Calculated properties

With r2SCAN+rVV10, we obtain for the (311) surface of Al4Sb3As (space group P-43m) an E_surf of 0.92 J/m². Calculations on the (001) facet of Ag₂HgSiSeS₃ (space group Cm, No. 8) with DFT (r2SCAN) (remark: may be polar) yield an E_surf of 0.90 J/m². Calculations on the (110) facet of barium calcium tungstate (space group I4/m, No. 87) with r2SCAN+rVV10 yield an E_surf of 1.24 J/m². With DFT (r2SCAN), we obtain for the (001) facet of Cu₂HgSnSe₂S₂ (space group C2, No. 5) an E_surf of 0.38 J/m². With r2SCAN+rVV10, we obtain for the (100) facet of Tl₂ZnSnTe₄ (space group I-42m, No. 121) an E_surf of 0.32 J/m². Calculations on the (211) facet of Li₂BeI₄ (space group Pnma, No. 62) with r2SCAN+rVV10 (remark: perhaps lowered by a distortion) yield an E_surf of 0.24 J/m². Calculations on the (11-1) facet of K₂Sb₄O₁₁ (space group C2/m, No. 12) with DFT (r2SCAN) (remark: may be polar) yield an E_surf of 0.99 J/m². With DFT (r2SCAN), we obtain for the (010) facet of HgCd₂Te₃ (space group Cc, No. 9) an E_surf of 0.21 J/m². With DFT (r2SCAN), we obtain for the (104) surface of FeRh3Al4 (space group P4/mmm) an E_surf of 2.07 J/m². Calculations on the (130) facet of LaCu₃Al₂ (space group Cmmm, No. 65) with DFT (r2SCAN) yield an E_surf of 1.45 J/m². Calculations on the (112) surface of YIr2Ga2 (space group P4/nmm) with DFT (r2SCAN) yield an E_surf of 1.52 J/m². Calculations on the (110) facet of Ag₂In₂GeS₆ (space group Cc, No. 9) with r2SCAN+rVV10 (remark: may be polar) yield an E_surf of 0.54 J/m².